DFT results

- (Al, V)-codoped t-Hf0.5Zr0.5O2 (P42/nmc) with dopants on 9.38% and 9.38% of cation sites, respectively, stress-free, one quasi-random Hf13Zr13Al3V3O64 cell: r²SCAN+rVV10 (remark: the tetragonal cell is distorted, and is tetragonal only on average) V effective coordination number 4.5, d_mean(V), bond length 1.794 Å, O effective coordination number 2.8, d_mean(O), bond length 2.034 Å